Cu2MgBaP2 (P-3m1) ((10-10)-plane biaxial strain: +3%) was studied in v2-sregTM, where its density of states within about 0.2 eV of the Fermi level equals 0.142 states/eV per atom.

Cu4SrSb4 (I4/m) was studied in GAM, where its density of states within about 0.2 eV of the Fermi level equals 0.308 states/eV per atom.

Within LAK, Co2RhTi (P4/mmm) (remark: doubtful: a missing or small moment may come from starting with too little spin, or none) is found to have a density of states within about 0.2 eV of the Fermi level of 0.883 states/eV per atom and a mean Fermi velocity of 3.205 10⁵ m/s.

In4BNP4 (R3m) (in the Ga4BNP4 lattice) was studied in DFT (r2SCAN), where its density of states within about 0.2 eV of the Fermi level equals 0.029 states/eV per atom.

Within r2SCAN+D3(BJ), SnAl2ZnLa (I4mm) is found to have a density of states within about 0.2 eV of the Fermi level of 0.514 states/eV per atom.

211 MAX phase AlTa2C (at p = 5 GPa) was studied in hybrid DFT (HSE06), where its density of states within about 0.2 eV of the Fermi level equals 0.270 states/eV per atom.

Within r2SCAN+rVV10, Ca2LiGa3Al4 (P-4m2) (on the lattice of Ca2CuGa3Al4) is found to have a density of states within about 0.2 eV of the Fermi level of 0.213 states/eV per atom.

Zn2AuCaGe (I4mm) was studied in OFR2, where its density of states within about 0.2 eV of the Fermi level equals 0.320 states/eV per atom.

ScLuSi (I4/mmm) ((001)-plane biaxial strain: -3%) was studied in DFT-PBEsol, where its density of states within about 0.2 eV of the Fermi level equals 1.286 states/eV per atom, its energy relative to the unstrained cell equals 19.93 meV/atom and its mean in-plane stress, positive in tension equals -4.928 GPa.

In3PSb2 (Cm) (in the In3AsSb2 lattice) was studied in DFT-PBEsol, where its density of states within about 0.2 eV of the Fermi level equals 0.423 states/eV per atom.

Within optB88-vdW, V3Pt5 (P4/mmm) is found to have a density of states within about 0.2 eV of the Fermi level of 0.839 states/eV per atom.

In2NiAg (P3m1) was studied in DFT-PBEsol (remark: doubtful: the k-mesh, or the interpolation on it, may be too coarse), where its density of states within about 0.2 eV of the Fermi level equals 0.521 states/eV per atom and its mean Fermi velocity equals 5.604 10⁵ m/s.